Fr2NaFeCl6 (space group Fm-3m), (110) surface, 14.6 Å film
functional: r2SCAN+rVV10
remark: doubtful: it includes the strain energy of another functional's geometry
E_surf: 0.32 J/m²